Calculated properties

## rhombohedral GeSb2SeTe3 (R3m, #160), 2D form, 1 layer
HSE03 results
calculated direct gap Eg,dir: 0.449 eV

## tetragonal Se2Si (I-42d, #122), (110) slab, 10.6 Å film
HSE06@PBE results
calculated direct gap Eg,dir: 2.924 eV

## scotlandite (O3PbS), (010) slab, 10.6 Å film
HSE06@PBE results
calculated direct gap Eg,dir: 4.234 eV

## tetragonal rutile O2Sn, (100) slab, 9.5 Å film
DFT-PBEsol results
calculated direct gap Eg,dir: 1.534 eV
measured: bulk O2Sn (rutile, P42/mnm): band gap = 3.5 eV